Formula & Symmetry & Theory & Result \\
\hline
Ti5In2Si2 & #64 & r2SCAN & interband contribution to ε2 at 0.5 eV 62; interband contribution to ε2 at 0.75 eV 43; interband contribution to ε2 at 1 eV 31; interband contribution to ε2 at 1.25 eV 25; interband contribution to ε2 at 1.5 eV 24; interband contribution to ε2 at 2 eV 19 \\
LiHg2GaS4 & #121 & HSE06 & calculated band-gap energy 1.98 eV \\
AgZrTeO6 & #15 & r2SCAN & number of electrons in occupied 4d states per Ag atom 9.4; band center ε_4d − E_VBM of occupied Ag states -2.75 eV; number of electrons in occupied 4d states per Zr atom 1.7; band center ε_4d − E_VBM of occupied Zr states -3.53 eV; number of electrons in occupied 5s states per Te atom 0.7; band center ε_5s − E_VBM of occupied Te states -9.61 eV \\
Rb3YPu2Se6 & #12 & HSE06 & calculated band-gap energy 2.51 eV \\
Cu4CrTe4 & #121 & r2SCAN & number of electrons in occupied 5p states per Te atom 4.6; Te 5p-band center vs. EF (occupied states) -3.23 eV \\
BaLa2O4 & Pnma & r2SCAN & number of electrons in occupied 5p states per Ba atom 5.9; band center ε_5p − E_VBM of occupied Ba states -10.96 eV; number of electrons in occupied 5d states per La atom 1.2; band center ε_5d − E_VBM of occupied La states -1.65 eV; number of electrons in occupied 4f states per La atom 0.2; band center ε_4f − E_VBM of occupied La states -0.80 eV \\
BaAu3 & #166 & r2SCAN & interband contribution to ε2 at 0.5 eV 14; interband contribution to ε2 at 0.75 eV 41; interband contribution to ε2 at 1 eV 34; interband contribution to ε2 at 1.25 eV 29; interband contribution to ε2 at 1.5 eV 17; interband contribution to ε2 at 2 eV 8.0 \\
Cs2Sn(IO3)6 & #148 & HSE06 & calculated band-gap energy 4.61 eV \\
Cu2VO3(AsO4) & #8 & r2SCAN & elastic tensor component C46 19.1 GPa \\
Rb2CdSnCl6 & #148 & r2SCAN with spin–orbit coupling & spin-orbit-induced spin splitting in the valence band 0.00 meV; valence-band spin-splitting coefficient α 0.00 eV Å; conduction-band spin splitting Δc 0.00 meV; spin-splitting coefficient α for conduction electrons 0.00 eV Å \\
Hg2PuF8 & #82 & r2SCAN+U & net magnetization 0.36 Bohr magnetons per atom \\
CsZrF5 & #123 & r2SCAN & V/N 21.9 Å³/atom \\
CrIr8 & I4/mmm & r2SCAN & R(450 nm) 72 %; R(550 nm) 72 %; R(633 nm) 71 %; R(650 nm) 70 % \\
Rb2ThBr5Cl & #107 & r2SCAN+rVV10 & conduction-band effective mass 19.00 m_0 \\
Ac3Os2O10 & C2/m & r2SCAN & worst-axis resistivity scaling figure of merit ρ0 × λ 456 ×10⁻¹⁶ Ω m² \\
RbLiFeBr4 & I-4 & r2SCAN+U+rVV10 & local magnetic moment on Fe 3.59 μ_B \\